crystal; space group; case; theory; remark; result
Ir5CoAl4; P4/mmm; -; DFT-r2SCAN; -; lowest optical phonon at the zone centre (negative if imaginary) 66.20 cm⁻¹
(11-20) SrMg2Rh surface; R3m; film thickness 4.6 Å; DFT-HSE06; -; theoretical band gap 0.0 eV
Au6Cu; P4/mmm; neutral gold vacancy (V_Au) (8-fold site), Cu-rich limit, 28-atom supercell; PET-OMat-S (machine-learned potential); -; formation energy 0.9 eV
A15 Nb3Ga; Pm-3n; -; SCAN; doubtful: it includes the strain energy of another functional's geometry; formation energy -0.3 eV per atom